Simulation summary

TiFeCo2Ir2Al2 (space group P-4m2) by r2SCAN with spin–orbit coupling => orbital moments (spins along a, Co) 0.021 μB, orbital moments (spins along a, Ir) 0.018 μB